First-principles data

## ordered Hg0.25Zn0.75S(11-20) [P3m1, No. 156], 5.8 Å thick
PBEsol results
ionization potential: 6.07 eV

## AlTaB4 [Pmmm, No. 47], Pb_{Al} center, 1 out of 4
PBE results
lattice constant a: 3.060 Å
lattice constant b: 3.487 Å
lattice constant c: 5.353 Å
mean distance from the doped site to its 12 nearest neighbours: 2.605 Å
change in volume per atom: 7.334 %

## Cu2Al3 [P-3m1], neutral H interstitial, 30-atom cell, Al-rich
r²SCAN results
remark: doubtful: it includes the strain energy of another functional's geometry
formation energy: 0.90 eV

## rock-salt SnSe [Fm-3m], (001) surface, 12.0 Å film
r²SCAN results
surface energy: 0.10 J/m2

## cubic SrTiO3 [Pm-3m], Mg substituting for Sr, 1 in 7
AM05 results
remark: doubtful: it includes the strain energy of another functional's geometry
substitution energy: 3.25 eV

## ordered Mg0.75Zn0.25SiN2 [P1, No. 1]
PBEsol results
formation energy: -1.22 eV/atom

## Au5Li2(100) [C2/m, No. 12], 9.4 Å thick
PBE results
remark: doubtful: it includes the strain energy of another functional's geometry
surface energy: 0.60 J/m2

## BiSb3SeTe5 [Cm, No. 8], V_{Te}^0 center (site 1 of 5), cell size N_atoms = 30
PBE+D3(BJ) results
mean outward shift of the defect site's first shell of neighbours: -0.153 Å
largest shift of a host atom: 0.159 Å